rev-vdW-DF2 run on reaction Ru(Me-amd)2(CO)2* → Ru(Me-amd)(CO)2* + Me-amd* on Al-terminated RuAl(100) precovered with 14.9 Al per nm², 1.61 nm² cell, Me-amd: N,N'-dimethylacetamidinate (remark: the surface itself rearranges; the layer is metastable; DFT didn't follow the whole path) finished: Ru-N distance in the transition state (breaking bond) = 2.19 Å, magnitude of the transition state's imaginary frequency (rigid slab) = 124 cm-1, zero-point correction to the forward barrier = -0.10 eV